According to GGA-PBEsol, an isolated W adatom on a pseudomorphic Al monolayer on Ru(0001) (remark: the same calculation in r2SCAN+rVV10 missed its lab check on metal adatoms; functionals disagree on its spin; the added element's arrangement is assumed) has an atomic adsorption energy with respect to the isolated atom (negative means binding) of -4.542 eV. According to HSE06 on r2SCAN+rVV10 geometries, monoclinic (P21/c) ZrO2 with Y on 6.25% of the cation sites and compensating vacancies on 1.56% of the O sites (clamped to the polar phase's (001) plane at -3% biaxial strain, in its own lowest orientation, one quasi-random Zr30Y2O63 cell) (remark: not checked against measurements) has a computed E_gap (counting any defect levels) of 5.1 eV. At the HSE06 on r2SCAN geometries level, an O atom (bonded to 2 In and 2 Zn; 3.39 Å from the defect) at an O vacancy (charge +2; the missing O was bonded to 4 Zn; nearest metals Zn at 2.4 Å, Zn at 2.5 Å, Zn at 2.6 Å, Zn at 2.6 Å and Zn at 3.3 Å) in amorphous In-Zn oxide (In:Zn = 1:3) (remark: such values missed their lab check; a learned potential made the glass; includes a lasting rearrangement of the glass) shows a C_Q(¹⁷O) of 2.26 MHz. At the HSE06 on r2SCAN+rVV10 geometries level, tetragonal PbTiO3 with Sn replacing Ti at the 180° domain wall on (100) (epitaxially strained to SrTiO3 (a and b fixed), charge state q = 0, defect at fractional coordinates (0.5, 0.5, 0.5) of the non-polar parent cell, one defect per 65 Å² of wall) (remark: not checked against measurements) shows a defect–domain-wall binding energy (positive = attractive) of 0.135 eV and an absolute value of the defect energy difference between the two domains of 0.002 eV.